Calculated properties

YMgSn (space group P63/mmc); r2SCAN meta-GGA; density: 5.13 g/cm³; cohesive energy: 3.60 eV/atom; states at Fermi level: 0.23 per eV per atom
As2 Mn1 O6 (space group P-31m, #162); r2SCAN+U; density: 5.29 g/cm³
Bi1 K1 Mn1 (space group P4/nmm, #129); r2SCAN meta-GGA; density: 5.34 g/cm³; energy above competing phases: -84 meV/atom; cohesive energy: 2.53 eV/atom
Cl4 Nb1 O4 Re1 (space group Cm, #8); r2SCAN+rVV10; density: 3.96 g/cm³; energy above competing phases: -9 meV/atom; cohesive energy: 4.87 eV/atom
Ba1 Ca1 O6 Ti2 (space group R3m, #160); r2SCAN meta-GGA; density: 4.97 g/cm³; energy above competing phases: 50 meV/atom; cohesive energy: 6.43 eV/atom
Dy3 S4 Sc1 (space group P4/mmm, #123); r2SCAN meta-GGA; density: 6.79 g/cm³; energy above competing phases: 24 meV/atom; states at Fermi level: 0.47 per eV per atom
Lu1 S8 Tl1 Zr3 (space group R-3m, #166); r2SCAN+rVV10; density: 4.16 g/cm³; energy above competing phases: 18 meV/atom; cohesive energy: 5.55 eV/atom
B4 Ce1 Co6 Y1 (space group P6/mmm, #191); r2SCAN meta-GGA; density: 8.00 g/cm³; energy above competing phases: 23 meV/atom; cohesive energy: 5.49 eV/atom; states at Fermi level: 0.19 per eV per atom
CsRb(SCN)2 (space group P1); r2SCAN meta-GGA; density: 2.68 g/cm³; energy above competing phases: 42 meV/atom; cohesive energy: 4.54 eV/atom
Ba2ZnAl3Si4 (space group P-4m2), no spin; r2SCAN meta-GGA; density: 3.90 g/cm³; cohesive energy: 3.81 eV/atom; states at Fermi level: 0.32 per eV per atom
Ba2SrCl6 (space group P-3m1); r2SCAN+rVV10; density: 3.44 g/cm³; energy above competing phases: 23 meV/atom; cohesive energy: 4.56 eV/atom
RbLuF4 (space group P4/mmm); r2SCAN meta-GGA; density: 5.91 g/cm³; cohesive energy: 5.30 eV/atom
Sn1 Te3 Tl4 (space group I4/mcm, #140); DFT (PBE); density: 8.20 g/cm³; energy above competing phases: 6 meV/atom; cohesive energy: 2.60 eV/atom; states at Fermi level: 0.00 per eV per atom [expt.: density 8.65 g/cm³ (tetragonal, calculated from lattice parameters, X-ray density)]
Cl4 Cr1 Rb2 (space group Cmce, #64); r2SCAN+U; density: 2.92 g/cm³; energy above competing phases: -20 meV/atom [expt.: Cl4 Cr1 Rb2 (phase not stated): density 2.91 g/cm³]
NiCo2O4 (space group P21/m); r2SCAN+U; density: 5.55 g/cm³; energy above competing phases: 105 meV/atom [expt.: NiCo2O4 (spinel, Fd-3m): density 6.015 g/cm³ (X-ray density)]
Al2 Mn1 Re1 (space group P4mm, #99); r2SCAN meta-GGA; density: 9.02 g/cm³; energy above competing phases: 114 meV/atom; cohesive energy: 4.72 eV/atom; states at Fermi level: 0.22 per eV per atom
As2 Ni1 O6 Sn1 (space group R3, #146); r2SCAN+rVV10; density: 5.10 g/cm³; cohesive energy: 4.60 eV/atom
NaMn4AsS3 (space group P4mm); r2SCAN meta-GGA; density: 3.53 g/cm³; energy above competing phases: 64 meV/atom; cohesive energy: 3.77 eV/atom
Na2 O6 Tc1 W1 (space group P2/c, #13); r2SCAN+U; density: 6.22 g/cm³; energy above competing phases: 13 meV/atom
Cs2 S1 (space group Fm-3m, #225); r2SCAN meta-GGA; density: 3.64 g/cm³; energy above competing phases: -160 meV/atom; cohesive energy: 2.67 eV/atom [expt.: Cs2 S1 (Pnma): density 4.19 g/cm³ (direct density measurement), cohesive energy 191 kcal/mol (298 K)]
Ca1 Ge2 Zn2 (space group I4/mmm, #139); r2SCAN meta-GGA; density: 5.47 g/cm³; energy above competing phases: 18 meV/atom; cohesive energy: 2.93 eV/atom; states at Fermi level: 0.21 per eV per atom
Nd1 Ni2 Si2 (space group I4/mmm, #139); DFT (PBE); density: 6.66 g/cm³; states at Fermi level: 0.66 per eV per atom
B1 K1 Pt2 Zn2 (space group P4/mmm, #123), nonmagnetic calculation; r2SCAN meta-GGA; density: 8.96 g/cm³; cohesive energy: 3.79 eV/atom; states at Fermi level: 0.63 per eV per atom
Cl1 F2 Ti1 (space group Cm, #8); r2SCAN+U; density: 2.92 g/cm³